First-principles data

Task: estimate the rev-vdW-DF2 result for the WF6 adsorption complex on clean Ru(10-10) (adsorbed as the whole molecule, 1.09 per square nanometre).
Answer: shortest adsorbate–surface W–Ru distance 2.72 Å